Si4Zn4Zr5 (No. 87)
functional: r²SCAN
V/N: 17.0 A^3/atom

As2La2Rh (No. 194)
functional: r2SCAN+rVV10
V/N: 24.8 A^3/atom